First-principles data

1. monoclinic Na₂AcScTe₄ [P2/m]: r2SCAN+rVV10 hole mass 4° off the a-axis 0.33 m_e, m*h,b 0.74 m_e, effective hole mass along a direction tilted 4° from the normal to the a–b plane 2.2 m_e
2. rhombohedral AgMoCl₆ [R3̄]: HSE06 largest sphere-integrated Mo moment magnitude 0.74 Bohr magnetons
3. orthorhombic EuRhIn₂ [Cmcm]: r²SCAN magnetic moment 1.73 μ_B/atom
4. NiCrTe4 [P2/m]: r2SCAN+rVV10 calculated energy band gap 0.00 eV